DFT results

Q: What does HSE12 give for TiIr$_2$Al$_5$ (I4/mmm)?
A: The calculated band gap is 0.0 eV.

Q: What does PBEsol give for UCoGa$_5$ (P4/mmm) (under uniaxial strain of +2% in the [001] direction)?
A: The calculated band gap is 0.0 eV.
In the lab, unstrained UCoGa5 (P4/mmm) shows a band gap of 0 eV (a metal, no gap).

Q: What does PBEsol give for Pt$_2$NiCuAl$_6$ (Amm2)?
A: The calculated band gap is 0.0 eV.

Task: estimate the PBEsol result for K2NiF4-type calcium orthogermanate (I4/mmm) (+0.75% (100) biaxial strain).
Answer: calculated band gap 3.1 eV

Task: estimate the HSE06+D3(BJ) result for C$_4$H$_4$N$_6$S$_2$ (C2/c).
Answer: calculated band gap 4.8 eV

Task: estimate the HSE06 result for Ba3OS2 (P-3m1) (P3m1 order with 17% unlike pairs).
Answer: calculated band gap 3.0 eV

Q: What does TASK give for MgCdSi$_2$As$_4$ (Aem2)?
A: The calculated band gap is 0.3 eV.

Task: estimate the PBEsol result for MnFeZn$_4$ (Immm) ([100], [001] shear strain component = +2.25%).
Answer: calculated band gap 0.0 eV

Q: What does LDA give for La$_4$Zn$_2$In (R-3m)?
A: The calculated band gap is 0.0 eV.

Q: What does r²SCANh give for pyrite-type GeN2 (Pa-3) (-1% uniaxial strain along [111])?
A: The calculated band gap is 3.9 eV.

Task: estimate the HSE06 result for Co$_3$Si (P6$_3$/mmc) (under uniaxial strain of -3% in the [1-100] direction).
Answer: calculated band gap 0.0 eV
In the lab, unstrained Co3Si (phase not stated) shows a band gap of 0 eV (metallic, no gap).

Q: What does PBEsol give for CoNi$_2$Ga (P4/mmm) (-3% (001) biaxial strain)?
A: The calculated band gap is 0.0 eV.

Task: estimate the HSE03 result for S (sulphur) (P2$_1$/c).
Answer: calculated band gap 3.1 eV
Measurements on S (Fddd) find a band gap of 2.5 eV.

Q: What does HISS give for Fe$_2$PtB$_2$ (P4/mbm) (at the lattice parameters of Fe$_2$NiB$_2$)?
A: The calculated band gap is 0.0 eV.

Q: What does sX-LDA give for Al$_2$Sn$_2$O$_7$ (C2/c) (at the lattice parameters of Al$_2$Ge$_2$O$_7$)?
A: The calculated band gap is 3.7 eV.

Task: estimate the PBEsol result for Ac$_2$Lu$_4$O$_8$IBr (I4/mmm).
Answer: calculated band gap 1.4 eV